Li2CdPuCl8 in P2/m
functional: r²SCAN+U
Cd 4d orbital occupancy per atom: 10
VBM-referenced center of mass of the occupied Cd 4d partial DOS: -6.61 eV
Pu 6d orbital occupancy per atom: 2.2
Pu 5f orbital occupancy per atom: 4.8
VBM-referenced center of mass of the occupied Pu 5f partial DOS: -1.83 eV
Cl 3p orbital occupancy per atom: 5.5